First-principles data

HfIr₃ (100) [Pm3̄m]/BaSb₂O₆ (101̄2) [P3̄1m] stack, coincidence cell 2 by r2SCAN+rVV10 with HSE06 band edges (remark: this method failed a lab check: a barrier's change between two metals on one substrate) => electron barrier 0.220 eV, hole barrier 4.65 eV
Rh₂P (110) [Fm3̄m]/RbCaF₃ (110) [Pm3̄m] stack by r2SCAN+rVV10 with HSE06 band edges (remark: this method failed a lab check: a barrier's change between two metals on one substrate) => electron barrier 3.26 eV, hole barrier 5.46 eV
ZrO₂ (110) [Pca2₁] covered by CdCN₂ (011̄2) [R3̄m] by r2SCAN+rVV10 with HSE06 band edges => valence offset (film less substrate) 1.58 eV, conduction offset (film less substrate) -0.319 eV
Ag (100) [Fm3̄m]/InSe (0001) [P6₃/mmc] stack by r2SCAN+rVV10 with HSE06 band edges (remark: this method failed a lab check: a barrier's change between two metals on one substrate) => electron barrier -0.255 eV, hole barrier 1.38 eV
Ti (0001) on NaCl (001) (rock salt type) by r2SCAN+rVV10 with HSE06 band edges => electron barrier 1.54 eV
Pbcn AlTaO4(010) on R-3m B(10-11) by r2SCAN+rVV10 => shortest distance across 1.44 Å
Cu₂CdSiTe₄ (001) [I4̄2m] covered by NiBr₂ (0001) [R3̄m] by r2SCAN+rVV10 with HSE06 band edges => valence offset (film less substrate) -2.05 eV, conduction offset (film less substrate) 0.0921 eV
Fd-3m YPt2(111) on Cmc21 Si2N2O(110) by r2SCAN+rVV10 => shortest distance across 2.25 Å, interface dipole -1.00 eV
Co₂FeAl (111) [Fm3̄m]/LaNbO₄ (221̄) [C2/c] junction by r2SCAN+rVV10 (remark: this method failed a lab check: work of separation) => work of separation 1.98 J/m²
Fd-3m Ge(110) on I-42d CuInSe2(110) by r2SCAN+rVV10 with HSE06 band edges => valence offset (film less substrate) 0.743 eV, conduction offset (film less substrate) 0.672 eV [observed: the interface of Ge with CuInSe2: valence band offset 0.48 eV (Ge's edge is the higher, amorphous Ge on fractured CuInSe2, staggered gaps, photoemission), conduction band offset 0.25 eV (Ge's edge is the higher, amorphous Ge on fractured CuInSe2, staggered gaps, photoemission)]
TaN (100) [Fm3̄m]/Ba₃In₂O₆ (001) [I4/mmm] stack by r2SCAN+rVV10 with HSE06 band edges (remark: this method failed a lab check: a barrier's change between two metals on one substrate) => electron barrier 0.0740 eV, hole barrier 2.04 eV
Ru (101̄1) [P6₃/mmc]/Ba₂OTe (001) [P4/nmm] stack by r2SCAN+rVV10 with HSE06 band edges (remark: this method failed a lab check: a barrier's change between two metals on one substrate) => electron barrier 0.113 eV, hole barrier 2.30 eV
Au (001) on Ta-terminated Ta₂N (101̄1) (ε-Fe2N type) by r2SCAN+rVV10 => work of separation 4.15 J/m², work of adhesion (at most twice the metal's surface energy) 2.79 J/m², contact angle 0 degrees, spacing 1.33 Å
In0.1875Al0.8125N/GaN on ZnO(0001) by HSE06+SOC => electron barrier from the first layer into the second -0.398 eV, calculated first layer's gap 3.67 eV, calculated second layer's gap 3.04 eV
PbTi₃O₇ (001) [P2₁/m]/Al₆Ge₅ (112̄0) [R3̄c] junction by r2SCAN+rVV10 => work of separation 1.54 J/m², shortest distance across 1.73 Å, interface dipole -0.718 eV
Y2TaPd9 in P4/mmm by r2SCAN => shear modulus 77 GPa, Young's modulus 198 GPa
monolayer PdS₂/Ti₃C₂Cl₂ interface by r2SCAN+rVV10 with HSE06 band edges (remark: this method failed a lab check: a barrier's change between two contacts, against spectra) => electron barrier 0.624 eV, hole barrier 1.61 eV
In₀.₂₅Ga₀.₇₅As₀.₁₂₅P₀.₈₇₅/In₀.₀₆₂₅Al₀.₃₁₂₅Ga₀.₆₂₅As interface, coherently strained to (001)-oriented Al₀.₇₅Ga₀.₂₅As by HSE06+SOC => electron barrier from the first layer into the second -0.0492 eV, hole barrier from the first layer into the second -0.165 eV, calculated first layer's gap 1.85 eV, calculated second layer's gap 1.64 eV
In (101) on BeO (112̄0) (wurtzite type) by r2SCAN+rVV10 with HSE06 band edges => electron barrier 4.81 eV
Al (111) [Fm3̄m]/Li₂ZrF₆ (101̄1) [P3̄1m] junction, coincidence cell 4 by r2SCAN+rVV10 (remark: this method failed a lab check: work of separation) => work of separation 0.230 J/m²
TmN (100) [Fm3̄m]/WSe₂ (0001) [P6₃/mmc] junction by r2SCAN+rVV10 => work of separation 0.544 J/m², shortest distance across 3.18 Å, interface dipole -0.439 eV
Sr₄As₂O (001) [I4/mmm] covered by Ba₃GeO (010) [Pnma] by r2SCAN+rVV10 with HSE06 band edges => valence offset (film less substrate) 1.17 eV, conduction offset (film less substrate) 0.00689 eV
Ca₂Si (001) [Pnma] covered by SrWO₄ (112) [I4₁/a] by r2SCAN+rVV10 with HSE06 band edges => valence offset (film less substrate) -5.32 eV, conduction offset (film less substrate) -0.0435 eV
RuSb₂ (110) [Pnnm]/CaF₂ (110) [Fm3̄m] junction, coincidence cell 3 by r2SCAN+rVV10 => work of separation 0.344 J/m², shortest distance across 2.37 Å, interface dipole 1.07 eV
I4/mmm K2HgO2(110) on C2/c Ta2O5(100) by r2SCAN+rVV10 => work of separation 1.40 J/m², shortest distance across 2.17 Å, interface dipole -3.03 eV
MgSe/CdSe interface, coherently strained to (001)-oriented ZnTe by HSE06+SOC => electron barrier from the first layer into the second -1.28 eV, hole barrier from the first layer into the second -0.728 eV, calculated first layer's gap 3.39 eV, calculated second layer's gap 1.38 eV
LaPd₃ (110) [Pm3̄m]/Cu (110) [Fm3̄m] junction, coincidence cell 2 by r2SCAN+rVV10 => work of separation 3.22 J/m², shortest distance across 2.47 Å, contact potential -0.309 eV
Cmcm ZrSi2(021) on P63/mmc Li3P(0001) by r2SCAN+rVV10 with HSE06 band edges (remark: this method failed a lab check: a barrier's change between two metals on one substrate) => electron barrier 0.332 eV, hole barrier 0.953 eV
SrGa₂Te₄ (010) [Cccm] covered by InN (101̄0) [P6₃mc] by r2SCAN+rVV10 with HSE06 band edges => valence offset (film less substrate) -0.571 eV, conduction offset (film less substrate) -0.733 eV
monolayer GeSe/Rh (111) interface by r2SCAN+rVV10 with HSE06 band edges (remark: the sheet didn't stay whole; this method failed a lab check: a barrier's change between two contacts, against spectra) => electron barrier 0.790 eV, hole barrier 1.08 eV
In₄Ni₂Sc₃ in P6̄ by r2SCAN => bulk modulus 92 GPa
PrMg (100) [Pm3̄m]/CaSb₂O₆ (101̄1) [P3̄1m] stack by r2SCAN+rVV10 with HSE06 band edges (remark: this method failed a lab check: a barrier's change between two metals on one substrate; 4f levels left out) => electron barrier 0.214 eV, hole barrier 4.59 eV